Calculated properties

- Mn<sub>6</sub>Fe<sub>3</sub>Se<sub>10</sub> (P2, no. 3): r²SCAN magnetic moment 0.21 μB per atom